First-principles data

| Compound | System | Method | Remark | E_B(Al 2p3/2) − E_B(substrate Al 2p3/2) [eV] | Al 2p3/2 CLS in the initial-state approximation, relative to the substrate peak [eV] | Final-state relaxation term in BE(Al 2p3/2) − BE(substrate Al 2p3/2) [eV] |
|---|---|---|---|---|---|---|
| pristine am-Al₂O₃ surface | surface Al atom (bonded to 3 O, and to N of the adsorbate; 0.2 Å below the adsorbate-free surface's top heavy atom) beside intact adsorbed aniline, 0.90 nm⁻² coverage | r²SCAN ΔSCF on r²SCAN+rVV10 geometries | one small patch, and a learned potential made the glass | -0.68 | -0.91 | 0.23 |